According to r²SCAN, Mo2Ir3Zn [P4/mmm] has an interband part of Im ε(ω) at a photon energy of 3 eV of 24 and an interband part of Im ε(ω) at a photon energy of 5 eV of 12.
At the r²SCAN level, trigonal Co4Ni7Cu [#164] shows an occupation n_3d per Co atom of 7.7, a band center ε_3d − E_F of occupied Co states of -2.98 eV, an occupation n_3d per Ni atom of 8.8, a band center ε_3d − E_F of occupied Ni states of -2.37 eV, an occupation n_3d per Cu atom of 9.8 and a band center ε_3d − E_F of occupied Cu states of -3.15 eV.